With CCSD(T)//PBE0-D3(BJ), we obtain for the gas-phase reaction La(NEtMe)3 + NH3 → La(NH2)(NEtMe)2 + HNEtMe (remark: not checked against measurements; the saddle lies below the separated products; the reactants first form a complex; the barrier from the reactants' complex may be much higher) an enthalpy of activation at 298 K (one step, relative to separated reactants) of -39.4 kJ mol⁻¹. Calculations on the gas-phase reaction Al(Me-amd)(C2H5)2 → AlH(Me-amd)(C2H5) + C2H4 (Me-amd: N,N'-dimethylacetamidinate) with optB88-vdW//PBE0-D3(BJ) (remark: the same calculation in ωB97M-V missed its lab check on main-group barriers) yield an Eyring activation enthalpy at 298 K (single step) of 181.8 kJ mol⁻¹. Calculations on the gas-phase ligand exchange InCl3 + Si2H6 → InHCl2 + SiH3SiH2Cl with PW6B95-D3(BJ)//ωB97X-D3(BJ) (remark: not checked against measurements) yield an enthalpy of activation at 298 K (singlet pathway, from separated reactants) of 61.3 kJ mol⁻¹. Calculations on the gas-phase reaction Bi(NHMe)3 → BiH(NHMe)2 + HN=CH2 with PBE0-D3(BJ) (remark: not checked against measurements) yield a one-step enthalpy of the transition state relative to the reactants at 298 K of 171.6 kJ mol⁻¹ and a molar entropy of activation for one step at 298 K and 1 bar of -1 J/(mol K). Calculations on the gas-phase reaction Cd(OEt)2 → CdH(OEt) + MeCHO with ωB97M(2)//PBE0-D3(BJ) (remark: not checked against measurements) yield a one-step enthalpy of the transition state relative to the reactants at 298 K of 139.1 kJ mol⁻¹. Calculations on the gas-phase reaction ZrMe4 + NH3 → ZrMe3(NH2) + CH4 with ωB97M(2)//PBE0-D3(BJ) (remark: not checked against measurements; the barrier from the reactants' complex may be much higher) yield an enthalpy of activation at 298 K (one step, relative to separated reactants) of 30.9 kJ mol⁻¹. Calculations on the gas-phase reaction Al(CH3CH(CH3)O)I2 → Al(CH3)I2 + CH3CHO with CCSD(T)//PBE0-D3(BJ) (remark: the same calculation in ωB97M-V missed its lab check on main-group barriers; the saddle lies below the separated products) yield an Eyring activation enthalpy at 298 K (single step) of 155.6 kJ mol⁻¹. Calculations on the gas-phase reaction AsH2(OSiMe3) → AsH + SiMe3(OH) with CCSD(T)//PBE0-D3(BJ) (remark: not checked against measurements; the products need a change of spin) yield a one-step enthalpy of the transition state relative to the reactants at 298 K of 213.7 kJ mol⁻¹. With ωB97M-V//ωB97X-D3(BJ), we obtain for the gas-phase addition MoO2Cl2 + NH3 → Mo(NH2O)(OH)Cl2 (remark: not checked against measurements) a ΔH‡(298 K) relative to separated reactants on the triplet surface of 309.3 kJ mol⁻¹. Calculations on the gas-phase oxidative addition RhCl(CO) + N2H4 → Rh(NH2)2Cl(CO) with PW6B95-D3(BJ)//ωB97X-D3(BJ) (remark: the same calculation in ωB97M-V missed its lab check on activation energies; spin-contaminated; a far lower saddle may exist) yield an enthalpy of activation at 298 K (singlet pathway, from separated reactants) of 65.3 kJ mol⁻¹. Calculations on the gas-phase reaction RhCp(C2H4)2 + H2 → RhH(C2H4)2 + CpH with ωB97M-V//PBE0-D3(BJ) (remark: not checked against measurements; oxidative addition wasn't searched) yield an enthalpy of activation at 298 K (one step, relative to separated reactants) of 170.6 kJ mol⁻¹, a one-step free-energy barrier at T = 298 K and p = 1 bar, measured from the isolated reactants of 206 kJ mol⁻¹, a one-step free-energy barrier at T = 500 K and p = 1 bar, measured from the isolated reactants of 232 kJ mol⁻¹ and a one-step free-energy barrier at T = 700 K and p = 1 bar, measured from the isolated reactants of 258 kJ mol⁻¹. Calculations on the gas-phase reaction Sn(iBu)Cl3 → SnHCl3 + Me2C=CH2 with CCSD(T)//PBE0-D3(BJ) (remark: not checked against measurements) yield a one-step enthalpy of the transition state relative to the reactants at 298 K of 269.9 kJ mol⁻¹. With PBE0-D3(BJ), we obtain for the gas-phase reaction Mo(thd)3 + H2 → MoH(thd)2 + Hthd (thd: 2,2,6,6-tetramethyl-3,5-heptanedionato) (remark: not checked against measurements; the saddle lies below the separated products; oxidative addition wasn't searched) an enthalpy of activation at 298 K (one step, relative to separated reactants) of 125.6 kJ mol⁻¹ and a S(TS) − ΣS(separated reactants) at 298 K and 1 bar, one step of -113 J/(mol K). Calculations on the gas-phase reaction Te(NEtMe)2 → TeH(NEtMe) + MeN=CHMe with PBE0-D3(BJ) (remark: not checked against measurements) yield a one-step enthalpy of the transition state relative to the reactants at 298 K of 179.4 kJ mol⁻¹ and a molar entropy of activation for one step at 298 K and 1 bar of 4 J/(mol K). With r²SCAN-D4//PBE0-D3(BJ), we obtain for the gas-phase reaction SnCl3(NEtMe) → SnCl3(NHMe) + C2H4 (remark: not checked against measurements) a one-step enthalpy of the transition state relative to the reactants at 298 K of 237.8 kJ mol⁻¹. Calculations on the gas-phase ligand exchange VOCl3 + Si2H6 → VH(O)Cl2 + SiH3SiH2Cl with ωB97M-V//ωB97X-D3(BJ) (remark: not checked against measurements) yield an enthalpy of activation at 298 K (singlet pathway, from separated reactants) of 95.2 kJ mol⁻¹. With r²SCAN-D4//PBE0-D3(BJ), we obtain for the gas-phase reaction GeMe3(vinyl) → GeHMe3 + C2H2 (remark: not checked against measurements) a one-step enthalpy of the transition state relative to the reactants at 298 K of 333.4 kJ mol⁻¹. With r²SCAN-D4//ωB97X-D3(BJ), we obtain for gas-phase ligand exchange between InF3 and Si2H6 to form InHF2 and SiH3SiH2F (remark: not checked against measurements) an enthalpy of activation at 298 K (singlet pathway, from separated reactants) of -17.2 kJ mol⁻¹. Calculations on the gas-phase reaction Ag(OEt) → AgH + MeCHO with PBE0-D3(BJ) (remark: not checked against measurements) yield a one-step enthalpy of the transition state relative to the reactants at 298 K of 106.2 kJ mol⁻¹ and a molar entropy of activation for one step at 298 K and 1 bar of -1 J/(mol K). With r²SCAN+rVV10//PBE0-D3(BJ), we obtain for the gas-phase reaction SiCl3OCH(CH2N(CH3)2)(CH3) → CH3CHCHN(CH3)CH3 + SiCl3OH (remark: the same calculation in ωB97M-V missed its lab check on main-group barriers) an Eyring activation enthalpy at 298 K (single step) of 211.2 kJ mol⁻¹. Calculations on the gas-phase abstraction Ru(chd)(CO)3 + H → Ru(cyclo[CH2CHCHCHCHCH])(CO)3 + H2 (chd: 1,3-cyclohexadiene) with ωB97M-V//ωB97X-D3(BJ) (remark: this method missed its lab check on activation energies) yield a ΔH‡(298 K) relative to separated reactants on the doublet surface of 13.9 kJ mol⁻¹. Calculations on the gas-phase reaction Ti(NEtMe)4 + H2O → Ti(NEtMe)3(OH) + HNEtMe with r²SCAN-D4//PBE0-D3(BJ) (remark: not checked against measurements; the barrier from the reactants' complex may be much higher) yield an enthalpy of activation at 298 K (one step, relative to separated reactants) of -4.7 kJ mol⁻¹. With ωB97M-V//ωB97X-D3(BJ), we obtain for the gas-phase ligand exchange SiH3N(CH3)2 + AlH3 → SiH4 + AlH2(N(CH3)2) (remark: not checked against measurements) an enthalpy of activation at 298 K (singlet pathway, from separated reactants) of -45.0 kJ mol⁻¹. Calculations on the gas-phase reaction PH2(OEt) → PH2(OH) + C2H4 with PBE0-D3(BJ) (remark: not checked against measurements) yield a one-step enthalpy of the transition state relative to the reactants at 298 K of 252.8 kJ mol⁻¹ and a molar entropy of activation for one step at 298 K and 1 bar of 9 J/(mol K). With ωB97M-V//PBE0-D3(BJ), we obtain for the gas-phase reaction Ir(C5Me5)(CO)2 + H2 → IrH(CO)2 + C5Me5H (remark: not checked against measurements; the saddle lies below the separated products; oxidative addition wasn't searched) an enthalpy of activation at 298 K (one step, relative to separated reactants) of 166.5 kJ mol⁻¹, a one-step free-energy barrier at T = 298 K and p = 1 bar, measured from the isolated reactants of 198 kJ mol⁻¹, a one-step free-energy barrier at T = 500 K and p = 1 bar, measured from the isolated reactants of 223 kJ mol⁻¹ and a one-step free-energy barrier at T = 700 K and p = 1 bar, measured from the isolated reactants of 249 kJ mol⁻¹. Calculations on gas-phase ligand exchange between MoO2Cl2 and SiH(CH3)3 to form MoH(O)2Cl and SiCl(CH3)3 with ωB97M-V//ωB97X-D3(BJ) (remark: not checked against measurements) yield an enthalpy of activation at 298 K (singlet pathway, from separated reactants) of 74.5 kJ mol⁻¹. Calculations on the gas-phase reaction cyclo[CH(SiH3)CHCHCHCH] → CpH + SiH2 with optB88-vdW//PBE0-D3(BJ) (remark: the same calculation in ωB97M-V missed its lab check on main-group barriers) yield an Eyring activation enthalpy at 298 K (single step) of 248.8 kJ mol⁻¹. With PBE0-D3(BJ), we obtain for the gas-phase reaction Ti(tBu)4 → TiH(tBu)3 + Me2C=CH2 (remark: not checked against measurements) a one-step enthalpy of the transition state relative to the reactants at 298 K of 167.2 kJ mol⁻¹ and a molar entropy of activation for one step at 298 K and 1 bar of 12 J/(mol K). With r²SCAN-D4//ωB97X-D3(BJ), we obtain for the gas-phase reaction WF6 + SiH3OSiOSiH3 → W(SiF(OSiH3)2)F5 (second reactant: a molecular model of a twofold Si, which is a silylene; surface modeled: silica) (remark: not checked against measurements) an enthalpy of activation at 298 K (singlet pathway, from separated reactants) of -8.3 kJ mol⁻¹. With ωB97M-V//ωB97X-D3(BJ), we obtain for the gas-phase oxidative addition Co(CO)2(NO) + NH3 → CoH(NH2)(CO)2(NO) (remark: this method missed its lab check on activation energies; spin-contaminated) an enthalpy of activation at 298 K (singlet pathway, from separated reactants) of 140.1 kJ mol⁻¹. Calculations on the gas-phase reaction SiH3OCH(CH3)2 → SiHOCH(CH3)2 + H2 with rev-vdW-DF2//PBE0-D3(BJ) (remark: the same calculation in ωB97M-V missed its lab check on main-group barriers) yield an Eyring activation enthalpy at 298 K (single step) of 229.5 kJ mol⁻¹. Calculations on the gas-phase reaction Ta(OMe)5 + H2O → Ta(OH)(OMe)4 + MeOH with ωB97M(2)//PBE0-D3(BJ) (remark: not checked against measurements; the saddle lies below the separated products; the reactants first form a complex; the barrier from the reactants' complex may be much higher) yield an enthalpy of activation at 298 K (one step, relative to separated reactants) of -20.6 kJ mol⁻¹.